(100)-oriented AlCaCu surface (space group I4/mmm), 6.5-Å-thick slab by optB88-vdW (remark: doubtful) → DOS near E_F (about ±0.2 eV) 0.383 states/eV per atom
VZn3Ga3 (space group R-3m), neutral V interstitial, 28-atom cell by r2SCAN meta-GGA → DOS near E_F (about ±0.4 eV) 0.348 states/eV per atom